{"compound": "intermediate minimum on the potential energy surface for the gas-phase ligand exchange AlH(CH3)2 + BH3 → AlH2(CH3) + BH2CH3", "system": "S = 0, new bonds formed and old bonds not yet broken", "method": "ωB97M-V//ωB97X-D3(BJ)", "remark": "not checked against measurements", "H_rel (298 K, separated reactants as zero) [kJ mol⁻¹]": -130.7}
{"compound": "amorphous InGaZnO4", "system": "Ga atom (bonded to 4 O; 3.66 Å from the defect) at interstitial H (charge -1; as H on metal; nearest metals Ga at 1.9 Å, In at 1.9 Å, Ga at 3.2 Å, Ga at 3.2 Å and Ga at 3.4 Å)", "method": "LAK on r2SCAN geometries", "remark": "such values missed their lab check; a learned potential made the glass; usually not the lowest form at this charge; includes a lasting rearrangement of the glass", "⁷¹Ga C_Q [MHz]": -14.1}